DFT results

Calculations on CoPt₃ (C2/m) (+2.4% equibiaxial strain in (001)) with DFT-PBEsol yield a density of states within about 0.2 eV of the Fermi level of 1.202 states/eV per atom, a mean Fermi velocity of 3.255 10⁵ m/s, a spin polarisation near the Fermi level of -31.85 %, a largest spin moment on one atom of 2.056 μB, an energy relative to the unstrained cell of 18.67 meV/atom and a mean in-plane stress, positive in tension of 8.322 GPa. Measurements on unstrained CoPt3 (Cu3Au type, Pm-3m) find an ordered moment of 1.64 μB (for Co, atomically ordered). With DFT-PBEsol, we obtain for Ru₄Zn₂AlGe (P4/mmm) a density of states within about 0.2 eV of the Fermi level of 1.035 states/eV per atom, a shear modulus (Hill average) of 102.1 GPa, a Young's modulus (Hill average) of 265.9 GPa, an elastic constant C11 of 384.2 GPa, an elastic constant C12 of 109.5 GPa and an elastic constant C13 of 179.6 GPa. With SCAN+rVV10, we obtain for hexagonal MgB₂ (shear strain of +4.5% between the [11̄00] and [112̄0] directions) a density of states within about 0.2 eV of the Fermi level of 0.209 states/eV per atom, a mean Fermi velocity of 8.892 10⁵ m/s, an energy relative to the unstrained cell of 11.31 meV/atom and a shear stress of 8.361 GPa. Calculations on Sr₂Au (Cmce) with DFT-PBEsol yield a density of states within about 0.2 eV of the Fermi level of 0.793 states/eV per atom. Calculations on CoGe (P6/mmm) with r2SCAN+SOC yield a density of states within about 0.2 eV of the Fermi level of 0.374 states/eV per atom. With DFT-PBEsol, we obtain for CaMgAl (Imma) a density of states within about 0.2 eV of the Fermi level of 0.593 states/eV per atom, a shear modulus (Hill average) of 30.22 GPa, a Young's modulus (Hill average) of 73.37 GPa, a Drude plasma energy (mean over directions) of 5.219 eV, a resistivity times mean free path, ρλ (mean over directions) of 12.58 10⁻¹⁶ Ω m² and a Poisson's ratio (Hill average) of 0.214. Calculations on In₄BAs₄Sb (R3m) (P = 3 GPa) with optPBE-vdW (remark: doubtful) yield a density of states within about 0.2 eV of the Fermi level of 0.103 states/eV per atom. With optB88-vdW, we obtain for LuO3 (Cmcm) a density of states within about 0.2 eV of the Fermi level of 1.078 states/eV per atom.